According to rVV10, Nb5Ru intermetallic (P4/mmm) has a mean atomic volume of 17.7 Å^3/atom.
According to HISS+SOC, ReMo2SSe5 (Cm) (ε_biax = -1.6% in the (001) plane) has a calculated Eg of 0.00 eV.
According to DD-r²SCANH, thortveitite (Sc2Si2O7) (C2/m) has a calculated lowest direct bandgap of 8.317 eV.
According to PBEsol, the potassium gallium selenide KGaSe2 (C2/c) (ε_biax = +0.8% in the (001) plane) has a strain energy per atom of 0.304 meV atom⁻¹ and an average in-plane stress (tensile positive) of 0.202 GPa.
At the HSE06 level, CsVN2 (Fd-3m) shows a calculated Eg of 1.29 eV.
At the MN12-SX level, the magnesium mercury zinc telluride Mg2HgZn2Te5 (R3m) shows a calculated lowest direct bandgap of 1.399 eV.
At the r²SCAN+rVV10 level, the sodium aluminum hafnium oxide NaAlHf2O6 (R3) shows an electron band mass of 1.56 mₑ.
At the HSE06 level, SnMg2SiP4 (I-4) shows a mean atomic volume of 22.8 Å^3/atom.
According to PBEsol, Co3RhFe2Ga2 intermetallic (Fmmm) has an electronic density of states near the Fermi level (within about 0.4 eV) of 0.639 states/eV per atom, a spin polarization near the Fermi level of -23.64 %, a GH of 76.39 GPa, a VRH Young's modulus of 204.1 GPa, an ω_max(Γ) of the simulation cell of 309.4 cm-1 and a largest single-site spin moment (m_max) of 2.857 μB.
According to r2SCAN, the calcium thallium bromide CaTl2Br4 (C2/m) has a hole effective mass (harmonic mean over directions) of 1.160 mₑ, a GH of 8.04 GPa, a VRH Young's modulus of 19.89 GPa, an isotropic Poisson ratio (VRH) of 0.237 and an isotropic aggregate VP of 2.106 km s⁻¹.
At the vdW-DF3-opt1 level, Ir2CuPtAl4 intermetallic (C222) shows a ΔEf of -0.79 eV per atom.
At the TM level, Zr3Ir2RhAl3 intermetallic (P-62m) shows a mean atomic volume of 17.0 Å^3/atom.